First-principles data

| Formula | System | Theory | Remark | Intrinsic domain-wall motion barrier (no defect) for the same wall area [eV] |
|---|---|---|---|---|
| vacant O site at the 180° domain wall lying in the (010) plane of the polar o-phase (Pca2₁) of HfO₂ | with the tetragonal pattern reversed and the polar layers in register, which is locally Pbca, charge +2, defect at (0.25, 0.25, 0.25) of the non-polar parent's cell, 4-fold O site, one defect per 53 Å² of wall, wall moving with oxygen staying in its cation tetrahedron | r2SCAN+rVV10 | not checked against measurements | 2.124 |
| Al_Hf–V_O pair at the 180° domain wall lying in the (100) plane of the polar o-phase (Pca2₁) of HfO₂ | tetragonal order retained and polar layers in registry across the DW, defect charge +1, sites (0, 0, 0) and (0.25, -0.25, -0.25) of the nonpolar reference cell, O site coordination 3, 1 pair/51 Å² of DW, DW propagation by intra-tetrahedral O displacement | PBEsol on r2SCAN+rVV10 geometries | not checked against measurements; depends on the cell's width | 0.321 |
| wurtzite GaN with Zr replacing Ga at the 180° domain wall on (213̄0) | array of kinks spaced 2.5 cells apart on an IDB*, wall moves as the kinks move, defect of charge +1, wall area 87 Å²/defect | LDA on r2SCAN+rVV10 geometries | not checked against measurements | 1.146 |
| vacancy of O at the head-to-tail 90° domain wall on (101) in tetragonal PbTiO3 | net defect charge +2, site x = 0, y = 0.5, z = 0.5 in the nonpolar parent's cell, 89 Å² of domain boundary per defect | r2SCAN+rVV10 | not checked against measurements; a lower bound | 0.043 |
| Y_Hf–V_O pair at the 180° domain wall lying in the (010) plane of the polar o-phase (Pca2₁) of HfO₂ | tetragonal order retained and polar layers in registry across the DW, defect charge +1, sites (0, 0, 0) and (0.25, -0.25, -0.25) of the nonpolar reference cell, O site coordination 3, 1 pair/53 Å² of DW, DW propagation by intra-tetrahedral O displacement | PBEsol on r2SCAN+rVV10 geometries | not checked against measurements | 0.234 |
| N in place of O at the 180° domain wall on (100) in polar orthorhombic (Pca21) HfO2 | with the tetragonal pattern reversed and the polar layers in register, charge -1, defect at (0.25, 0.25, 0.25) of the non-polar parent's cell, 4-fold O site, one defect per 51 Å² of wall, wall moving with oxygen crossing the cation plane | PBEsol on r2SCAN+rVV10 geometries | not checked against measurements | 0.103 |
| La in place of Zr paired with a vacancy of O at the 180° domain wall on (010) in polar orthorhombic (Pca21) ZrO2 | with the tetragonal pattern kept and the polar layers in register, charge +1, defect at (0, 0, 0) and (-0.25, -0.25, -0.25) of the non-polar parent's cell, 3-fold O site, one defect per 54 Å² of wall, wall moving with oxygen staying in its cation tetrahedron | r2SCAN on r2SCAN+rVV10 geometries | not checked against measurements | 0.056 |